{"formula": "corundum (alumina)", "case": "silicon–magnesium defect pair (Si(Al)–Mg(Al)), charge -1, spin 1/2, about C1 symmetry, nucleus: O with 3 Al at 1.79 to 1.92 Å, 2.35 Å from the atom with the most spin", "xc": "HSE", "remark": "this charge is never the stable one", "Np↑ − Np↓ in the atom's PAW sphere [electrons]": 0.060}
{"formula": "wurtzite AlN", "sg": "P63mc", "case": "Be on Al's site next to Mg on Al's site, charge -1, spin 1/2, about Cs symmetry, nucleus: N with 1 Be at 1.85 Å and 3 Al at 1.87 to 1.88 Å, 2.77 Å from the atom with the most spin", "xc": "HSE", "Np↑ − Np↓ in the atom's PAW sphere [electrons]": 0.089}